* amorphous multicomponent oxide with In, Ga and Zn cations in a mole ratio of 5:1:6, O atom (bonded to 2 In and 2 Zn; 3.48 Å from the defect) at an O vacancy (charge +2; the missing O was bonded to 1 In, 1 Ga and 2 Zn; nearest metals In at 2.2 Å, Zn at 2.6 Å, Zn at 2.8 Å, Ga at 2.9 Å and Zn at 3.0 Å): DFT-r2SCAN (remark: not checked against measurements; a learned potential made the glass; the structure isn't a minimum in HSE06; without the cell's charged background, about 0.2 eV higher per unit of positive charge; with the core hole its sign may differ) initial-state O 1s binding-energy shift (relative to its element's mean in the defect-free film) -0.01 eV, initial-state O 1s binding-energy shift (relative to the same atom without the defect) 0.04 eV
* low-density amorphous structure of InGaZnO4 at 5.53 grams per cubic centimetre, Ga atom (bonded to 4 O; 3.72 Å from the defect) at interstitial H (charge +1; as a hydroxyl; nearest metals Zn at 2.5 Å, Zn at 2.5 Å, In at 2.8 Å, Zn at 3.4 Å and In at 3.5 Å): DFT-r2SCAN (remark: not checked against measurements; a learned potential made the glass; without the cell's charged background, about 0.2 eV higher per unit of positive charge; with the core hole its sign may differ) initial-state Ga 1s binding-energy shift (relative to its element's mean in the defect-free film) 0.41 eV, initial-state Ga 1s binding-energy shift (relative to the same atom without the defect) 0.10 eV
* an O vacancy with added F near the interface of amorphous HfO2 on amorphous In3GaZn2O8, 0.5 Å into the amorphous In3GaZn2O8 from interface 2: DFT-HSE06 (remark: one site in one model; shallow levels aren't counted) stable charge across the gap of amorphous In3GaZn2O8 1 e
* freestanding (100)-oriented film of SnO2 in the α-PbO2 structure (Pbcn, 4 cation layers thick), indexed on a 4.7 × 5.7 × 5.2 Å cell, bare: one-shot HSE06 on r2SCAN+rVV10 orbitals and geometries (remark: this method missed its lab check; the k-mesh can miss a band edge) ionisation energy (from the bulk band edge, mean of both faces) 9.80 eV
* the gas-phase reaction GaH2(NiPr2) → GaH2(NHiPr) + propene: transition-state theory on ωB97M(2)//PBE0-D3(BJ) (remark: not checked against measurements) log10 of the high-pressure rate constant in s⁻¹ (200 °C) -19.1, log10 of the high-pressure rate constant in s⁻¹ (300 °C) -13.4, log10 of the high-pressure rate constant in s⁻¹ (400 °C) -9.3
* low-cristobalite SiO2 (101) facet terminated by single silanols at 4.9/nm², surface O atom (bonded to Si, and to Hf of the adsorbate; 0.3 Å below the adsorbate-free surface's top heavy atom) beside the adsorbed product of the step O-Hf(OMe)3* + H2O → O-Hf(OH)(OMe)2* + MeOH (earlier: Hf(OMe)4 monomer binds at O-H and loses OMe as MeOH), coverage 0.61 per nm²: r2SCAN on r2SCAN+rVV10 geometries (remark: the product may have lower forms) Bader charge of O (ground state) -1.46 e, Bader charge of O (with the core hole, counting its charge) -0.82 e
* a Ga vacancy with added 2 H near the interface of amorphous SiO2 on amorphous InGaZnO4, 2.6 Å into the amorphous InGaZnO4 from interface 1: DFT-r2SCAN (remark: one site in one model; this method missed its lab check) O-H bond length (charge state +1) 0.974 Å, harmonic O-H stretch wavenumber (charge state +1) 3592 cm-1, anharmonic O-H stretch wavenumber (charge state +1) 3382 cm-1, harmonic O-D stretch wavenumber (charge state +1) 2615 cm-1, anharmonic O-D stretch wavenumber (charge state +1) 2504 cm-1
* gaseous tetraethoxohafnium (Hf(OEt)4), C atom (bonded to 3 H and C; one of 4 alike), isolated molecule: r2SCAN ΔSCF on r2SCAN+rVV10 geometries (remark: its lab check passed, but lacked some of these elements) core-level C 1s binding energy (from the vacuum level, calibrated to one measured line) 290.35 eV, core-level C 1s binding-energy shift (relative to C bonded to 4 H in gaseous CH4) -0.49 eV, initial-state part of the C 1s shift (relative to C bonded to 4 H in gaseous CH4) 0.17 eV, final-state (screening) part of the C 1s shift (relative to C bonded to 4 H in gaseous CH4) -0.66 eV
* gaseous GeF3(OH), name: trifluoro(hydroxy)germane: ωB97M-V//ωB97X-D3(BJ) O 2p share of the orbital emptied by vertical ionization 90 %, F 2p share of the orbital emptied by vertical ionization 8 %, root-mean-square radius of the orbital emptied by vertical ionization 1.1 Å
* WCl3 [R-3]: r2SCAN+rVV10//rev-vdW-DF2 (remark: has imaginary modes; open d shells are described poorly without a U; only collinear orders in a small cell were searched) net magnetic moment per formula unit 0.00 μB, largest atomic moment 0.68 μB
* Si(110), with one H on each top Si atom, etch step (*Si)(*SiH)2Si(OH) + H2O(g) → (*SiH)2Si(OH)2 + *SiH (H2O breaking the Si-Si back bond), 1.25 nm² cell: transition-state theory on HSE06-D3(BJ)//r2SCAN+rVV10 with a ωB97M-V cluster correction (remark: r2SCAN+rVV10 missed its lab check on barriers) log10 of the rate of crossing the barrier in s⁻¹ (from the gas at 1 Torr, per free site, 25 °C) -17.2, log10 of the rate of crossing the barrier in s⁻¹ (from the gas at 1 Torr, per free site, 250 °C) -8.7, log10 of the rate of crossing the barrier in s⁻¹ (from the gas at 1 Torr, per free site, 600 °C) -4.1, log10 of the rate constant of crossing the barrier in s⁻¹ (from the adsorbed state, 25 °C) -12.4, log10 of the rate constant of crossing the barrier in s⁻¹ (from the adsorbed state, 250 °C) -1.9, log10 of the rate constant of crossing the barrier in s⁻¹ (from the adsorbed state, 600 °C) 3.6
* breakdown of surface-bound SiH2CH3 to adsorbed CH3 and SiH2 fragments on (010)-oriented ScSi (Sc/Si surface termination, unit cell edges c < a < b): harmonic transition-state theory on RPBE//rev-vdW-DF2 (remark: the program warned about an electronic state) log10 of the forward rate constant in s⁻¹ (200 °C) 2.2, log10 of the forward rate constant in s⁻¹ (300 °C) 3.8, log10 of the forward rate constant in s⁻¹ (400 °C) 5.0, log10 of the backward rate constant in s⁻¹ (300 °C, per site at unit coverages) 5.3
* t-HfO2:Al (P42/nmc) with 6.25% Al on the cation sublattice and 1.56% charge-compensating V_O on the O sublattice, clamped to the polar phase's (111) plane at -2% biaxial strain, in its own lowest orientation, one quasi-random Hf30Al2O63 cell: r2SCAN+rVV10 (remark: this method missed its lab check; the tetragonal cell is distorted, and is tetragonal only on average) mean static permittivity (at fixed strain) 24.9, static permittivity normal to the film (at fixed strain, with its fourfold axis at about 55° to the film's normal) 26.4, lowest principal static permittivity (at fixed strain) 18.8, middle principal static permittivity (at fixed strain) 25.6, highest principal static permittivity (at fixed strain) 30.3
* Mo(110) (clean surface), reaction IMe → C5H7N2* + H* (by C-H scission; IMe = 1,3-dimethylimidazol-2-ylidene), 1.12 nm² cell, gas at 10 Pa: transition-state theory on r2SCAN+rVV10 (remark: this method missed its lab check on sticking probabilities; assumes that the H is carried off) log10 of the net rate per site in s⁻¹, ignoring competing reactions (150 °C) 3.1, log10 of the net rate per site in s⁻¹, ignoring competing reactions (250 °C) 4.3, log10 of the net rate per site in s⁻¹, ignoring competing reactions (350 °C) 4.3, log10 of the net rate per site in s⁻¹, ignoring competing reactions (450 °C) 4.3
* clean GaN(10-10), neutral Si atom on Ga's site, 1.32 nm² cell: rev-vdW-DF2//r2SCAN+rVV10 (remark: r2SCAN+rVV10 missed its lab check; the reference has a trapped carrier, so it depends on that one's depth) segregation energy from the sixth atomic layer to the top atomic layer (negative if favourable) -0.10 eV, segregation energy from the sixth atomic layer to the second atomic layer (negative if favourable) -1.07 eV, segregation energy from the sixth atomic layer to the third atomic layer (negative if favourable) -0.20 eV, segregation energy from the sixth atomic layer to the fourth atomic layer (negative if favourable) -0.30 eV
* amorphous Si3N4 with 4.3 NH2 and 4.3 NH per nm², reaction Mo(MeCp)(CO)2(NO) → Mo(MeCp)(CO)(NO)* + CO (Mo(MeCp)(CO)2(NO) = dicarbonyl(methylcyclopentadienyl)(nitrosyl)molybdenum) at a full inhibitor layer of acetic acid (bound by AcOH + NH2* → C2H3O2* + NH3; 4.3 per nm²), less one molecule per cell,, 1.16 nm² cell: r2SCAN+rVV10 (remark: one patch of a glass that a learned potential made; the slab has a lower form) Bader charge of the reacting N atom at the transition state -1.86 e, Bader charge of the reacting Mo atom at the transition state 1.59 e, Bader charge of the reacting C atom at the transition state 1.01 e
* ZnS [F-43m], Frank partial bounding an extrinsic stacking fault, Burgers vector 1/3⟨111⟩, line along ⟨110⟩, fault plane (111), lowest core structure found, dipole array with cores 19 Å apart: DFT-r2SCAN (remark: the same calculation in HSE06 missed its lab check) highest filled level above the bulk valence band (over both cores, with a bulk gap of 2.71 eV) 0.75 eV, lowest empty level above the bulk valence band (over both cores, with a bulk gap of 2.71 eV) 2.48 eV
* the gas-phase dissociative electron attachment e⁻ + AlMe(NH2) → Al(NH2) + CH3⁻: B2GP-PLYP-D3(BJ)//ωB97X-D3(BJ) (remark: not checked against measurements) thermochemical threshold energy at 0 K 1.69 eV
* gas-phase dissociative ionization e⁻ + BH(OMe) → BH + OCH3⁺ (rearranged) + 2 e⁻: B2GP-PLYP-D3(BJ)//ωB97X-D3(BJ) (remark: not checked against measurements) thermochemical threshold energy at 0 K 12.38 eV
* Ti adatom on bare TiC(100): RPBE (remark: the same calculation in r2SCAN+rVV10 missed its lab check on barriers) hopping diffusion barrier in the easiest direction 0.481 eV
* ZnO:Al (P6₃mc) with [Al] = 8.8×10²⁰ cm⁻³ (2.08% of Zn sites), periodic array of neutral dopants, at the undoped r2SCAN lattice, no spin-orbit coupling: TASK on r2SCAN geometries (remark: the same calculation in HSE06 missed its lab check) optical effective mass along c (undoped host with as many electrons in rigid bands) 0.420 m_e, optical effective mass perpendicular to c (undoped host with as many electrons in rigid bands) 0.439 m_e
* amorphous MoO3 with an OH density of 4.1 nm⁻², as a model of native Mo oxide, reaction MoCl5 → MoCl4* + Cl* at a full inhibitor layer of 3-hexyne (bound by hexyne + H* → C6H11*; 2.7 per nm²), less one molecule per cell,, 1.46 nm² cell: HSE06-D3(BJ)//r2SCAN+rVV10 (remark: not checked against measurements; a product has no bond to the surface, and might desorb; its electronic state is in doubt; one patch of a glass that a learned potential made) reaction energy (from the separated reactants to the adsorbed products) -1.41 eV
* gas-phase GeCl(OH)3 fragmentation yielding GeCl(OH)2 and OH: PBE0-D3(BJ)//ωB97X-D3(BJ) (remark: not checked against measurements) bond dissociation energy at 0 K 4.16 eV
* reaction 8 Al(CH3CH(CH2)CH3)3(g) + Ta(CH3)3Cl2(g) → Al3Ta(s) + 3 Al(CH3CH(CH2)CH3)2(CH3)(g) + 2 Al(CH3CH(CH2)CH3)2Cl(g) + 14 CH3C(CH2)CH3(g) + 7 H2(g): RPBE//rev-vdW-DF2 (remark: this method missed its lab check, putting depositions too far uphill) electronic reaction energy 3.81 eV, reaction free energy with each gas at 1 bar (200 °C) -10.41 eV, reaction free energy with each gas at 1 bar (300 °C) -12.94 eV, reaction free energy with each gas at 1 bar (400 °C) -15.49 eV